Computed values

H-decorated O vacancy near the interface of amorphous HfO$_2$ on amorphous In$_3$GaZn$_2$O$_8$, a-In$_3$GaZn$_2$O$_8$ side of interface 1, d = 1.2 Å / HSE06 (remark: one site in one model; the defect moves or rebonds away from this site; a lower structure may be missing; the passivant doesn't stay bonded at the defect; a nearby site is lower; a lower state of another sort isn't counted; includes a wider rearrangement of the stack; its depth differs with its charge; not checked against measurements) / binding energy relative to interstitial H 6.3 Å into amorphous In$_3$GaZn$_2$O$_8$, bound positive, Fermi level at the amorphous In$_3$GaZn$_2$O$_8$ valence band edge -2.01 eV